DFT results

[RPBE] adsorbed manganese cluster of 3 atoms on clean TiC(100), not reacted with the substrate (remark: the same calculation in r2SCAN+rVV10 missed its lab check): flat-lying to heaped or upright conversion energy = 0.73 eV
[HSE06+D3(BJ)//r²SCAN+rVV10] Mg_2 cluster on β-Si3N4(10-10) with 4.5 NH2 and 4.5 NH groups per nm², not reacted with the substrate (remark: the same calculation in r2SCAN+rVV10 missed its lab check): flat-lying to heaped or upright conversion energy = -0.15 eV
[GGA-PBEsol] Au_6 on hydroxylated monoclinic HfO2(-111), terminal OH density 2.3 nm⁻², bridging OH density 2.3 nm⁻², not reacted with the substrate (remark: the same calculation in r2SCAN+rVV10 missed its lab check; rests on an intact structure that is metastable against reacting with the surface; the flat form isn't level): flat-lying to heaped or upright conversion energy = -0.02 eV
[RPBE] Ag(111)-supported Re2 cluster, not reacted with the substrate (remark: the same calculation in r2SCAN+rVV10 missed its lab check): flat-lying to heaped or upright conversion energy = 0.65 eV
[r²SCAN+rVV10] 6-atom Fe cluster on a single sheet of h-BN, not reacted with the substrate (remark: this method missed its lab check): flat-lying to heaped or upright conversion energy = -2.21 eV
[r²SCAN+rVV10] monolayer MoTe2 with an adsorbed Nb_2 cluster, not reacted with the substrate (remark: this method missed its lab check; rests on an intact structure that is metastable against reacting with the surface; the heaped form may be barely stable, or a saddle; the flat form isn't level): flat-lying to heaped or upright conversion energy = 0.77 eV
[HSE06+D3(BJ)//r²SCAN+rVV10] 4-atom Zn cluster adsorbed on H-passivated Si(100)-2×1, one H bonded to every dimer atom, not reacted with the substrate (remark: the same calculation in r2SCAN+rVV10 missed its lab check): flat-lying to heaped or upright conversion energy = -0.03 eV
[GGA-PBEsol] a 6-atom Mg cluster on bare RuO2(110), unreacted with the surface (remark: the same calculation in r2SCAN+rVV10 missed its lab check; a larger cell may hold a lower, longer shape; rests on an intact structure that is metastable against reacting with the surface; the slab's magnetism may be an artefact): flat-lying to heaped or upright conversion energy = 1.94 eV
[rev-vdW-DF2] a 2-atom Sn cluster on monolayer 1T-SnS2, unreacted with the surface (remark: the same calculation in r2SCAN+rVV10 missed its lab check): flat-lying to heaped or upright conversion energy = 1.51 eV
[GGA-PBEsol] a 3-atom W cluster on bare monoclinic ZrO2(-111), unreacted with the surface (remark: the same calculation in r2SCAN+rVV10 missed its lab check; rests on an intact structure that is metastable against reacting with the surface): flat-lying to heaped or upright conversion energy = 0.55 eV
[HSE06+D3(BJ)//r²SCAN+rVV10] Mn_n cluster (n = 6) adsorbed on a 1T-phase HfS2 monolayer, not reacted with the substrate (remark: the same calculation in r2SCAN+rVV10 missed its lab check; the flat form isn't level): flat-lying to heaped or upright conversion energy = -0.36 eV